Computed values

crystal	case	functional	remark	mean polar displacement of Ti along a [Å]	mean polar displacement of Ti along b [Å]	mean polar displacement of Ti along c [Å]
rutile TiO2 with 1 In for Ti and 1 interstitial H in 16 formula units	lowest arrangement found, stress-free, space group P1, the ideal rutile cell's axes a ≤ b	DFT (LDA)	not checked against measurements; the rutile cell can't hold a distortion that may lower it; undoped rutile TiO2 comes out much too soft; includes local shifts around the defects	0.016	0.009	0.012